According to r²SCAN, the (110) surface of Ag2BeSiSe4 in I-4 (ending in half a plane of AgBe over Se) has a surface formation energy of 0.5 J/m2.

According to r²SCAN, the (0 0 1) facet of KHoW2O8 (KHoW) in C2/c (top layer O, then O and O, from the bulk band edges) (remark: 4f levels left out) has an ionization energy of 7.8 eV.

At the r²SCAN level, a dilute Ge solute in YSi2 in P6/mmm (remark: it replaces Si; with a chemical potential of 0.0 eV for the replaced atom) shows a heat of solution with respect to the pure elemental solute of 0.16 eV.

According to r²SCAN, the (3 0 1) facet of V2S3 (divanadium trisulfide) in P-1 (top layer V2S3, then V2S3) has a work function of 5.5 eV.